compound	space group	system	theory	remark	result	experimental value
Cu2O	Pn-3m	neutral F_i, 24-atom cell	MS2	doubtful	net spin moment of the cell 0.998 μB	-
marcasite-type FeSe2	-	(010)-oriented surface, 11.6 Å film	DFT-PBE	doubtful: the gap is so narrow that the bands may be crossed or inverted	calculated smallest direct gap 0.259 eV	-
CuCr2Se4	I4_1/amd	Fe_Cu, 1 in 4	DFT-PBE	-	substitution energy 0.57 eV	-
ScInN2	P4/mmm	-	DFT-PBE	-	volume 12.3 Å³/atom	-
eta-AuSn4	Ccce	(001)-oriented surface, 10.0 Å film	rev-vdW-DF2	-	work function 4.39 eV	-
Hf2ZrTiO8	I-4	-	DFT-PBEsol	-	density 8.039 g/cm³; mean distance to the nearest neighbour 1.972 Å; lattice constant a 4.999 Å; lattice constant c 10.32 Å; mean distance from Zr to its 4 nearest neighbours 2.051 Å; mean distance from Ti to its 4 nearest neighbours 1.854 Å	-
KAgO2	P2_1/c	-	HSE06@PBE	-	calculated smallest direct gap 2.281 eV	-
VCoSi	F-43m	-	MACE-MPA-0 (machine-learned potential)	-	shear modulus (Hill average) 73.25 GPa; Young's modulus (Hill average) 195.1 GPa; elastic constant C11 286.5 GPa; elastic constant C12 146.4 GPa; elastic constant C44 75.47 GPa	-
YSc2AlN4	P1	-	DFT (LDA)	-	volume 11.3 Å³/atom	-
Pb4SO3	-	atomically thin sheet	DFT-PBE	-	energy of formation -0.81 eV/atom	-
mackinawite (FeS)	P4/nmm	sheet, 2 layers	rVV10	doubtful	cleavage energy 0.50 J/m2	-
Mo2SiGe3	Pmc2_1	neutral Ge_i, 24-atom cell	optB86b-vdW	-	density of states within about 0.4 eV of the Fermi level 0.332 states/eV per atom	-
Al4Se3S	P3m1	-	HSEsol	-	calculated widest gap near the Fermi level 1.793 eV; calculated gap between filled and empty levels 1.793 eV	-
LiScTe2	R3m	(11-20)-oriented surface, 6.9 Å film	DFT-PBE	-	ionization energy 5.22 eV	-
beta-Si3N4	-	(0001)-oriented surface, 4.4 Å film	DFT-PBEsol	-	electron affinity 4.63 eV	Si3N4 (amorphous): electron affinity = 2.1 eV
GeSb2S2Te2	R3m	atomically thin sheet, 1 layer	PET-OMat-S (machine-learned potential)	doubtful: it includes the strain energy of another functional's geometry	energy of formation -0.14 eV/atom	-
SnBiSbSe4	R3m	-	DFT (LDA)	-	energy of formation -0.35 eV/atom	-
Sn3GeS4Se4	P3m1	atomically thin sheet, 1 layer	PBE+D3(BJ)	-	mean electron mass 0.38 m_e	-
α-Ti	-	(0001)-oriented surface, 9.2 Å film	DFT-PBEsol	-	density of states within about 0.2 eV of the Fermi level 1.673 states/eV per atom	-
LuScTa2O8	P2	neutral Ta_i, 24-atom cell	DFT-PBE	-	net spin moment of the cell 1 μB; largest spin moment on one atom 0.478 μB	-
CdInGaSe4	I-4	-	DFT-PBE	-	mean electron mass 0.12 m_e	-
MgZnF4	I4_1md	-	SevenNet-l3i5+D3(BJ) (machine-learned potential)	-	volume 11.5 Å³/atom	-
Ge2SeS	Pm	-	DFT (LDA)	doubtful: it includes the strain energy of another functional's geometry	energy of mixing from GeSe and GeS in the R3m structure 9.417 meV/atom	-
CdZn2Se3	P6_3mc	(10-10)-oriented surface, 10.6 Å film	DFT-PBE	doubtful: it includes the strain energy of another functional's geometry	surface energy 0.28 J/m2	-